{"formula": "GaAl3S6", "sg": "Pc", "xc": "r2SCAN meta-GGA", "ΔHf [eV atom⁻¹]": -1.14}
{"formula": "Tl2AgAl3Si3O12", "sg": "Cc", "xc": "DD-RSH-CAM with spin-orbit coupling", "computed DD-RSH-CAM minimum direct gap minus fundamental gap [eV]": 0.01}
{"formula": "Y8CoAl7W8O48", "sg": "P1", "case": "(100) surface, no spin", "xc": "r²SCAN+rVV10", "surface energy σ [J m⁻²]": 1.53}
{"formula": "wulfenite (PbMoO4)", "sg": "I41/a", "measured": "density 6.7 g/cm³ (wulfenite)", "xc": "r²SCAN+U", "theoretical density [g/cm³]": 6.79, "energy above the lowest-energy combination of other phases [meV atom⁻¹]": -85}
{"formula": "rhombohedral Pb3As4O9", "sg": "R3m, No. 160", "case": "temperature: 300", "xc": "Boltzmann equation in r²SCAN", "directionally averaged lattice contribution to the thermal conductivity at 300 K (DFT, r2SCAN) [W/mK]": 1.25, "worst-direction phonon thermal conductivity kph at 300 K (Boltzmann transport, r2SCAN) [W/mK]": 1.12, "ratio of maximum to minimum directional lattice thermal conductivity at 300 K from the Boltzmann transport equation with the r2SCAN functional": 1.17, "mean relative phonon linewidth at 300 K (BTE, r2SCAN) [%]": 3.72, "proportion of κL due to wave-like phonon tunnelling at 300 K (Boltzmann equation, r2SCAN) [%]": 15.21}
{"formula": "triclinic NH4Na2Tl3Be2InAlF14", "sg": "P1, No. 1", "xc": "the Bethe-Salpeter equation (on r²SCAN's bands, from G0W0's gap)", "computed first bright exciton energy (based on the G0W0 gap) [eV]": 5.53}
{"formula": "cubic Bi3LuO6", "sg": "Ia-3, No. 206", "xc": "r2SCAN meta-GGA", "ΔHf [eV atom⁻¹]": -1.83}
{"formula": "rhombohedral Ti4MgO3", "sg": "R-3m, No. 166", "xc": "r2SCAN meta-GGA", "net magnetization [μB/atom]": 0.00}
{"formula": "orthorhombic La2Ca3C10", "sg": "Immm, No. 71", "xc": "r2SCAN meta-GGA", "mean atomic volume [Å³ per atom]": 16.4}
{"formula": "orthorhombic TiAlCsO4", "sg": "Pna2_1, No. 33", "xc": "r²SCAN+rVV10", "computed band gap Eg [eV]": 5.22}
{"formula": "Bi2GaI4", "sg": "P-421m", "xc": "r2SCAN meta-GGA", "plasma frequency anisotropy ωp,mid/ωp,max along the principal axes": 1, "solar absorptance of a flat surface [%]": 65, "T_vis (daylight, 200 nm thick film) [%]": 0.00, "plasmonic figure of merit −ε′/ε″ at 555 nm": 0.00, "555 nm reflectivity [%]": 33, "absolute reflectance anisotropy between polarizations at 555 nm [points]": 17}
{"formula": "OsGe", "sg": "Pnma", "xc": "r2SCAN meta-GGA", "theoretical density [g/cm³]": 14.70, "cohesive energy of the solid [eV atom⁻¹]": 5.88, "D(EF) [per eV per atom]": 0.619}
{"formula": "tetragonal TaAlSr2N4", "sg": "I-4, No. 82", "xc": "HSE06 hybrid DFT", "computed band gap Eg [eV]": 3.84}
{"formula": "orthorhombic La3PS2", "sg": "Immm, No. 71", "xc": "r2SCAN meta-GGA", "theoretical density [g/cm³]": 5.38, "energy above the lowest-energy combination of other phases [meV atom⁻¹]": -3, "cohesive energy of the solid [eV atom⁻¹]": 5.79, "D(EF) [per eV per atom]": 0.42}
{"formula": "tetragonal V3AuMg4O12", "sg": "I-42d, No. 122", "xc": "HSE06 hybrid DFT", "computed direct band gap [eV]": 3.09, "theoretical density [g/cm³]": 4.60, "energy above the lowest-energy combination of other phases [meV atom⁻¹]": 88}
{"formula": "rhombohedral TaTi2MgLiC2O3", "sg": "R3m, No. 160", "xc": "r2SCAN meta-GGA", "ΔHf [eV atom⁻¹]": -2.05}
{"formula": "CsTlCl2", "sg": "Fm-3m", "case": "temperature: 600, bands: hse06, doping: 21", "xc": "Boltzmann transport at a constant relaxation time (r²SCAN's bands fitted to HSE06's, with spin-orbit coupling)", "S (p-type, 10²¹ cm⁻³, 600 K, constant τ) [uV/K]": 207, "conductivity mass for p-type doping of 10²¹ cm⁻³ at 600 K [m0]": 3.26, "Nv*K* (p = 10²¹ cm⁻³, T = 600 K)": 1.9, "maximum p-type power factor at 600 K (τ = 10 fs) [μW/(cm K²)]": 36.8, "(S²σ)_max for hole doping along the highest-PF axis (CRTA, τ = 10 fs, T = 600 K) [μW/(cm K²)]": 36.8, "ratio of the maximum p-type power factor along the best axis to the worst-axis power factor at the same carrier concentration and 600 K": 1.0}
{"formula": "monoclinic TaDy2LiO6", "sg": "P2_1/c, No. 14", "xc": "HSE06 hybrid DFT", "remark": "4f levels left out", "computed band gap Eg [eV]": 5.72}
{"formula": "rhombohedral Sc3AsSe2", "sg": "R-3m, No. 166", "case": "(01-18)-oriented surface", "xc": "r2SCAN meta-GGA", "work function [eV]": 3.19}
{"formula": "La2ZnGeC6", "sg": "P-6m2", "xc": "r2SCAN meta-GGA", "net magnetization [μB/atom]": 0.00}
{"formula": "triclinic MgCu8Y3O16", "sg": "P1, No. 1", "case": "element: Mg", "xc": "r²SCAN+U, harmonic", "lowest optical phonon frequency at Γ from r2SCAN+U (negative if imaginary) [cm^-1]": 112, "r2SCAN+U wavenumber of the highest optical mode at Γ excluding the non-analytical term [cm^-1]": 666, "min ωph(q) over cell-doubling q (r2SCAN+U, < 0 if imaginary) [cm^-1]": 65, "r2SCAN+U most negative phonon frequency (0 if no imaginary modes) [cm^-1]": 0, "highest lattice vibrational frequency from r2SCAN with a Hubbard U correction [cm^-1]": 671, "average vibrational frequency from r2SCAN with a Hubbard U correction [cm^-1]": 357}
{"formula": "Sc3HfN4", "sg": "P63/mmc", "xc": "r2SCAN meta-GGA", "charge-current spin polarization Pj (majority spin positive) [%]": -15, "minimum plasma frequency over all directions [eV]": 1.70, "maximum plasma frequency over all directions [eV]": 2.99, "resistivity × mean free path (ρλ) [10⁻¹⁶ Ω m²]": 32.4, "minimum ρλ over the transport axes [10⁻¹⁶ Ω m²]": 25.1, "resistivity scaling figure of merit ρ0 × λ (worst axis) [10⁻¹⁶ Ω m²]": 77.5}
{"formula": "monoclinic BiTlO2", "sg": "Pm, No. 6", "xc": "HSE06 hybrid DFT", "computed band gap Eg [eV]": 1.73}
{"formula": "rhombohedral TaK3SeS3", "sg": "R3m, No. 160", "xc": "r²SCAN+rVV10", "static dielectric constant κ": 7.5}